First-principles data

crystal & symmetry & case & functional & remark & substitution energy [eV] \\
\hline
Au$_{3}$NbTe$_{4}$ & P$\bar{4}$3m, cubic & Mg at the Au position (Mg$_{Au}$), 1 in 12 & HSE06 & doubtful: it includes the strain energy of another functional's geometry & -0.04 \\
Ti$_{2}$InN & R$\bar{3}$m, rhombohedral & Ga at the In position (Ga$_{In}$), 1 in 7 & PET-OMat-S (machine-learned potential) & - & -0.30 \\
ScAgTiS$_{4}$ & Imma, orthorhombic & Ga at the Ti position (Ga$_{Ti}$), 1 in 4 & r2SCAN+D3(BJ)-ATM & - & 3.44 \\
zinc sulfide & P3m1, trigonal & Sn at the S position (Sn$_{S}$) (site 8 of 8), 1 in 24 & r2SCAN & - & 4.90 \\
niobium digermanide & P3$_{2}$12, trigonal & Bi at the Ge position (Bi$_{Ge}$), 1 in 18 & TM & doubtful: it includes the strain energy of another functional's geometry & 1.94 \\
zinc telluride & - & Pt at the Zn position (Pt$_{Zn}$), 1 in 16 & r2SCAN & - & 2.17 \\
Zr3Ta4C7 & C2/m & Sc substituting for Zr (site 1 of 2), 1 in 9 & HSE06 & - & 0.03 \\
LaScCu4 & No. 65 & Ni_Cu defect, 1 in every 16 substituted & HSE06 & - & -0.25 \\
Ti$_{5}$Rh & P4/mmm, tetragonal & vanadium at the Ti position (next to 1 Rh and 12 Ti), 1 in 20 & PET-OMat-S (machine-learned potential) & - & 0.15 \\
BiAs$_{2}$S$_{4}$ & P1, triclinic & Ge at the As position (Ge$_{As}$) (site 4 of 4), 1 in 8 & MS-PBEl & doubtful: it includes the strain energy of another functional's geometry & 0.61 \\
Sr$_{2}$Ir$_{3}$PtGa$_{4}$ & P$\bar{4}$m2, tetragonal & Li at the Ga position (Li$_{Ga}$) (site 1 of 3), 1 in 16 & PBEsol & - & 1.15 \\
Fe$_{2}$Co$_{3}$Ni$_{3}$ & P$\bar{1}$, triclinic & Pt at the Fe position (Pt$_{Fe}$), 1 in 8 & optPBE-vdW & doubtful: it includes the strain energy of another functional's geometry & -0.34 \\
MgCdTe$_{2}$ & R3m, rhombohedral & Ga at the Mg position (Ga$_{Mg}$) (site 1 of 2), 1 in 8 & LDA & doubtful: it includes the strain energy of another functional's geometry & 1.96 \\
MgPd$_{3}$In$_{3}$ & R$\bar{3}$m, rhombohedral & Pb at the In position (Pb$_{In}$), 1 in 12 & r2SCAN+SOC & doubtful: it includes the strain energy of another functional's geometry & 0.88 \\
Mg$_{2}$AuAg & Fm$\bar{3}$m, cubic & Ca at the Mg position (Ca$_{Mg}$), 1 in 16 & SevenNet-l3i5 (machine-learned potential) & - & 0.14 \\
cubic barium zirconate & Pm$\bar{3}$m, cubic & Sc at the Ba position (Sc$_{Ba}$), 1 in 8 & MACE-MPA-0+D3(BJ) (machine-learned potential) & - & 0.89 \\
AlB2-type hafnium diboride & - & Cr at the Hf position (Cr$_{Hf}$), 1 in 8 & r2SCAN & doubtful & 3.49 \\
SrAuAs & P6$_{3}$/mmc, hexagonal & S at the As position (S$_{As}$), 1 in 8 & PET-OMat-S (machine-learned potential) & - & -0.18 \\
Ta$_{3}$Nb$_{5}$P$_{8}$ & Amm2, orthorhombic & Ti at the Nb position (Ti$_{Nb}$) (site 3 of 4), 1 in 10 & N12 & - & 0.04 \\
chalcopyrite magnesium germanium arsenide & - & Mo at the Ge position (Mo$_{Ge}$), 1 in 8 & r2SCAN & - & 1.58 \\
BeZnTe2 & I-42d & B substituting for Zn, 1 in 8 & PBEsol & - & 3.33 \\
Cr3Si-type Mo$_{3}$Pt & - & Bi at the Pt position (Bi$_{Pt}$), 1 in 8 & PET-OMAD-S (machine-learned potential) & - & 2.05 \\
L12 Ni$_{3}$Ge & - & Be at the Ge position (Be$_{Ge}$), 1 in 8 & PBEsol & - & 0.81 \\
Ti$_{3}$AlC & R$\bar{3}$m, rhombohedral & Pb at the Ti position (Pb$_{Ti}$), 1 in 21 & r2SCAN & - & 5.01 \\
La$_{2}$AuCu$_{4}$Si$_{3}$ & C222, orthorhombic & In at the Si position (In$_{Si}$) (4-fold site), 1 in 9 & r2SCAN & - & -0.04 \\
Ta3ZnC2 & P63/mmc & N substituting for C, 1 in 16 & r2SCAN & - & -0.56 \\
6R-tantalum diselenide & - & Cu at the Ta position (Cu$_{Ta}$) (site 1 of 2), 1 in 8 & rVV10 & - & 2.36 \\
Ba4As2ClI & P2/m & Br substituting for Cl, 1 in 4 & r2SCAN & - & 0.19 \\
BaAuZn$_{2}$Ge & I4mm, tetragonal & Cd at the Au position (Cd$_{Au}$), 1 in 5 & PBEsol & - & 0.78 \\
Ca$_{3}$SbBr$_{3}$ & Pm$\bar{3}$m, cubic & Sn at the Sb position (Sn$_{Sb}$), 1 in 4 & AM05 & doubtful: it includes the strain energy of another functional's geometry & 2.19 \\
theta-TaN & P-6m2 & Na substituting for Ta, 1 in 18 & r2SCAN+SOC & - & 3.94 \\
FrTlCl$_{3}$ & Fm$\bar{3}$m, cubic & Ga at the Tl position (Ga$_{Tl}$) (site 1 of 2), 1 in 8 & HSE06 & - & -1.56 \\